First-principles data

We ran r²SCAN on tetragonal SnGa4Sb2Se (space group I-42m) and found that its lattice thermal conductivity along a at 300 K by the Boltzmann equation in r2SCAN is 10.33 W/(m K), its lattice thermal conductivity along b at 300 K by the Boltzmann equation in r2SCAN is 10.33 W/(m K), its lattice thermal conductivity along c at 300 K by the Boltzmann equation in r2SCAN is 8.71 W/(m K), its free path beyond which half of the heat is carried at 300 K by the Boltzmann equation in r2SCAN is 129.2 nm, its mean lattice thermal conductivity with one isotope of each element at 300 K by the Boltzmann equation in r2SCAN is 9.96 W/(m K) and its share of the heat-carrying phonons' scattering that is by four-phonon collisions at 300 K by the Boltzmann equation in r2SCAN is 11.6 %.
When the (130) surface of LaTi4N6 (space group Cmcm) is calculated with r²SCAN, the surface energy is 1.05 J/m².
Measurements on In2Te3 (F-43m) find a band gap of 1.0 eV (298 K). We ran HSE06 on monoclinic In2Te3 (indium(III) telluride) (space group Cc) and found that its theoretical band gap is 1.31 eV.
When monoclinic Bi2GaBa (space group C2/c) is calculated with r²SCAN, from the optical spectrum, the plasma energy of the free electrons is 3.18 eV.